First-principles data

Bi2OS2 in No. 129, Bi monovacancy, 2c position, (x, y, z) = (0.25, 0.25, 0.63)
functional: HSE06
remark: further charges may be stable
charge-state transition level (3+/+) referenced to the VBM: 0.09 eV
charge-state transition level (3+/+) under the CBM: 1.20 eV
charge-state transition level (+/3-) referenced to the VBM: 0.71 eV
charge-state transition level (+/3-) under the CBM: 0.57 eV